Calculations on Ga2HfPd9 (space group P4/mmm, #123) (on the lattice of HfPd9Sn2) with r2SCAN yield a bulk modulus of 127 GPa.
Calculations on InLa2NSc (space group P4/mmm, #123) with PET-OMat-S (machine-learned potential) yield a bulk modulus of 73 GPa.